Simulation summary

We ran PBE0-D3(BJ)//ωB97X-D3(BJ) on the gas-phase dissociative ionization e⁻ + AlMe2(Me-amd) → AlMe(Me-amd)⁺ + CH3 + 2 e⁻ (Me-amd: N,N'-dimethylacetamidinato) (remark: not checked against measurements) and found that its 0 K thermochemical threshold energy is 8.48 eV.

When the gas-phase dissociative electron attachment e⁻ + IrCp(CO)(PMe3) → Ir(CO)(PMe3) + Cp⁻ is calculated with PBE0-D3(BJ)//ωB97X-D3(BJ) (remark: not checked against measurements), the 0 K thermochemical threshold energy is 2.25 eV.

We ran B2GP-PLYP-D3(BJ)//ωB97X-D3(BJ) on the gas-phase dissociative ionization e⁻ + HfCl3I → HfCl3 + I⁺ + 2 e⁻ (remark: not checked against measurements; includes a large, rough spin-orbit shift) and found that its 0 K thermochemical threshold energy is 14.10 eV.

We ran B2GP-PLYP-D3(BJ)//ωB97X-D3(BJ) on dissociative electron attachment to gas-phase CF3OCHF2 yielding F⁻ and CF3OCHF (parent molecule: difluoromethyl trifluoromethyl ether) (remark: not checked against measurements) and found that its 0 K thermochemical threshold energy is 1.81 eV.